Cu2ZnI4 (Fmm2) was studied in DFT-PBEsol (remark: doubtful: it relaxed to a cell whose proportions differ from the given one's by over 8%), where its mean electron effective mass equals 0.21 m_e. Within GLLB-SC, N2O (Pnma) (at 6 GPa) (remark: doubtful) is found to have a mean electron effective mass of 3.58 m_e. Within r2SCAN+rVV10, wurtzite MgTe (P63mc) (+1.8% shear strain between [1-100] and [11-20]) is found to have a mean electron effective mass of 0.19 m_e. triclinic C11H15CuCl2N2O2 (No. 1) was studied in rVV10 (remark: doubtful: the cell isn't fully relaxed), where its mean electron effective mass equals 5.83 m_e. M'-LuTaO4 (No. 13) was studied in mBJ, where its mean electron effective mass equals 2.59 m_e. tetragonal GdVO4 (No. 141) (uniaxial ε_[110] = +1.5%, ε⊥ = 0) was studied in DFT-r2SCAN, where its mean electron effective mass equals 1.10 m_e. Within DFT (LDA), Ag4Cl2IBr (Aem2) is found to have a mean electron effective mass of 0.22 m_e. tetragonal Na4SeO5 (No. 79) was studied in mBJ, where its mean electron effective mass equals 1.09 m_e. SrPtSb2O6 (R3) was studied in DFT-r2SCAN (remark: doubtful: it relaxed to a cell whose proportions differ from the given one's by over 8%), where its mean electron effective mass equals 0.79 m_e. Within r2SCAN+rVV10, C10H2I2O2S2 (C2/c) (remark: doubtful) is found to have a mean electron effective mass of 3.81 m_e. Within MS-B86bl, monoclinic B4N2PAs (No. 8) (remark: doubtful) is found to have a mean electron effective mass of 0.42 m_e. orthorhombic C6H2Br2N2O (No. 19) (1 GPa) was studied in rev-vdW-DF2, where its mean electron effective mass equals 3.99 m_e. Within mTASK, tetragonal RbMg4Sb3 (No. 123) (ε_[001] = -0.5%, uniaxial) is found to have a mean electron effective mass of 0.41 m_e. triclinic C6H2B2Cl2S4 (No. 2) (2 GPa) was studied in DFT (LDA), where its mean electron effective mass equals 1.36 m_e. Within DFT-PBEsol, triclinic Cs2NaLi2Br5 (No. 1) is found to have a mean electron effective mass of 0.36 m_e. Within DFT-PBEsol, cubic ScGaBr6 (No. 225) is found to have a mean electron effective mass of 0.20 m_e. Within DFT-PBEsol, Ge5SSe3Te (R3m) (remark: doubtful: the gap is so narrow that the bands may be inverted) is found to have a mean electron effective mass of 0.14 m_e. tetragonal KSrAs (No. 129) was studied in LAK, where its mean electron effective mass equals 0.27 m_e. anti-Ruddlesden–Popper Ca4As2O (No. 139) (biaxially strained by -0.75% in the (100) plane) was studied in vdW-DF-cx, where its mean electron effective mass equals 0.26 m_e. Within DFT-r2SCAN, monoclinic Sr2Ge3S8 (No. 12) is found to have a mean electron effective mass of 0.68 m_e. Rb2ZnSnTe4 (I-42m) (-0.5% uniaxial strain along [001]) was studied in DFT (LDA), where its mean electron effective mass equals 0.32 m_e. tetragonal CsPbBr3 was studied in r2SCAN+D3(BJ), where its mean electron effective mass equals 0.25 m_e. Within DFT-PBEsol, trigonal CaSnTeO6 (No. 149) is found to have a mean electron effective mass of 0.41 m_e. orthorhombic Al4InP2Sb3 (No. 44) (ε_[001] = +1.5%, uniaxial) was studied in DFT-PBEsol (remark: doubtful), where its mean electron effective mass equals 0.14 m_e. Within DFT-PBEsol, Sn3Sc2Se6 (P-31m) (remark: doubtful: the gap is so narrow that the bands may be inverted) is found to have a mean electron effective mass of 0.42 m_e. rhombohedral RbCuF6 (No. 148) (in the RbAuF6 lattice) was studied in DFT-HSE06 (remark: doubtful: two programs disagree under PBEsol), where its mean electron effective mass equals 4.20 m_e. corundum-type In2O3 (No. 167) was studied in HLE16, where its mean electron effective mass equals 0.23 m_e. In the lab, In2O3 (Ia-3) shows an electron mass of 0.3 m_e (density-of-states). orthorhombic CsRb3P2Br10 (No. 25) was studied in DFT-r2SCAN (remark: doubtful), where its mean electron effective mass equals 0.66 m_e. monoclinic Sr2Bi2O2Se3 (No. 12) (biaxially strained by -1.5% in the (001) plane) was studied in DFT-r2SCAN, where its mean electron effective mass equals 0.44 m_e. Within DFT-PBEsol, hexagonal TlYbSe2 (No. 194) (in the CsYbSe2 lattice) (remark: doubtful) is found to have a mean electron effective mass of 1.37 m_e. zinc-blende CdS (F-43m) (+2% uniaxial strain along [110]) was studied in DFT-HSE06, where its mean electron effective mass equals 0.17 m_e. When unstrained CdS (P63mc) is measured, the electron mass is 0.2 m_e (300 K). Within DFT-PBEsol, hexagonal Cs4K2SbP (No. 187) (remark: doubtful: the gap is so narrow that the bands may be inverted) is found to have a mean electron effective mass of 0.16 m_e.